{"formula": "Ga2AlIn2ScN6", "sg": "No. 8", "xc": "SCAN", "CBM effective mass [m₀]": 0.18}